Simulation summary

Formula; Case; Functional; Remark; Result
interstitial oxygen in low-density amorphous InGaZnO4 (5.53 g/cm³); at a site where it rests at charge 0 as a peroxide ion, with O bonded to Zn at 2.00 Å, In at 2.16 Å, and O bonded to Zn at 2.06 Å, Zn at 2.11 Å, In at 2.28 Å, Fermi level at the conduction band minimum, against ½O2; HISS; "a learned potential made the glass; not checked against measurements, and a related check on crystals missed; one site in one model; includes a lasting rearrangement of the glass"; energy required to form the defect in charge state -2 -1.86 eV
molecular N2 interstitial defect in amorphous GaZnO (Ga/Zn = 1/5); for EF at the CB minimum and a reservoir of N2 gas, at the edge of a void where it settles at charge 0 as undissociated N2, one N having zero metal coordination and its partner attached to Zn at 2.44 Å; HSE06 (relaxed in HSE06); "a learned potential made the glass; not checked against measurements; without dispersion; one site in one model"; energy required to form the defect in charge state 0 1.49 eV
CH3CNH_ads on platinum (111); -; rev-vdW-DF2; this method missed its lab check; ΔE_form with CH4, NH3 and H2 gases as the energy reference 1.29 eV
interstitial H near the interface of SiO2 on Ge(001); 4.2 Å into the Ge from interface 2, bonded to 2 Ge at charge +1, bonded to 1 Ge at charge -1, Fermi level at the VBM of Ge, against H2 molecules; HISS; "one site in one model; its depth differs with its charge; not checked against measurements"; "formation energy of the +1 charge state 0.91 eV; formation energy of the -1 charge state 2.10 eV"